Calculated properties

- nickel copper antimonide Ni<sub>5</sub>CuSb<sub>2</sub> (Amm2): DFT-PBEsol DOS within ~0.2 eV of E<sub>F</sub> 0.821 states/eV per atom
- tetragonal NbRu: DFT-PBE DOS within ~0.2 eV of E<sub>F</sub> 1.178 states/eV per atom, average band velocity magnitude at E<sub>F</sub> 4.610 10⁵ m/s
- SbNiO<sub>3</sub> (R-3c): revPBE DOS within ~0.2 eV of E<sub>F</sub> 0.498 states/eV per atom
- ruthenium vanadium oxide RuVO<sub>4</sub> (Cmmm), +3% biaxial strain parallel to (001): BLYP DOS within ~0.2 eV of E<sub>F</sub> 0.515 states/eV per atom
- NiAgIn4 (I422): DFT (r2SCAN) DOS within ~0.2 eV of E<sub>F</sub> 0.443 states/eV per atom
- Fe-Co-Pt compound Fe<sub>2</sub>CoPt (Cmcm), +1.5% shear, axes [010] and [100]: DFT (LDA) DOS within ~0.2 eV of E<sub>F</sub> 0.873 states/eV per atom, spin polarization near the Fermi level -46.36 %, largest local magnetic moment (spin contribution) 2.685 μB
- lutetium germanide LuGe<sub>2</sub> (Cmmm), +2% biaxial strain parallel to (100): r²SCAN+SOC DOS within ~0.2 eV of E<sub>F</sub> 0.393 states/eV per atom
- zirconium molybdenum nitride Zr<sub>2</sub>MoN<sub>3</sub> (P-3m1): MS2 DOS within ~0.2 eV of E<sub>F</sub> 0.511 states/eV per atom
- AuO2 (Fm-3m): DFT (LDA) DOS within ~0.2 eV of E<sub>F</sub> 0.805 states/eV per atom, average band velocity magnitude at E<sub>F</sub> 3.316 10⁵ m/s, energy relative to the Cmcm phase 138.6 meV atom⁻¹
- anti-NiAs-type NbN, ε_[1-100] = -0.8%, uniaxial: DFT-PBEsol DOS within ~0.2 eV of E<sub>F</sub> 0.296 states/eV per atom, average band velocity magnitude at E<sub>F</sub> 4.257 10⁵ m/s, elastic strain energy 0.593 meV atom⁻¹, axial stress under uniaxial loading (tensile positive) -2.559 GPa
- platinum palladium silicide PtPdSi<sub>2</sub> (Pmn2<sub>1</sub>), under 3 GPa pressure: DFT-PBE DOS within ~0.2 eV of E<sub>F</sub> 0.238 states/eV per atom
- In (I-43d), -3% biaxial strain parallel to (001), zero out-of-plane strain: r²SCAN+D3(BJ) (remark: doubtful: the k-mesh, or the interpolation on it, may be too coarse) DOS within ~0.2 eV of E<sub>F</sub> 0.435 states/eV per atom
- Ti2HfCN2 (P3m1): DFT (r2SCAN) DOS within ~0.2 eV of E<sub>F</sub> 0.351 states/eV per atom
- V<sub>6</sub>SiAs (Pm-3), ε_[001] = -0.5%, uniaxial: DFT (r2SCAN) DOS within ~0.2 eV of E<sub>F</sub> 0.960 states/eV per atom, elastic strain energy 0.238 meV atom⁻¹, axial stress under uniaxial loading (tensile positive) -1.332 GPa
- Sn2GeSi2 (Imm2): DFT-PBEsol DOS within ~0.2 eV of E<sub>F</sub> 0.085 states/eV per atom
- Mo3Ir (Pm-3n), +1.2% biaxial strain in the (001) plane: DFT-PBE DOS within ~0.2 eV of E<sub>F</sub> 1.204 states/eV per atom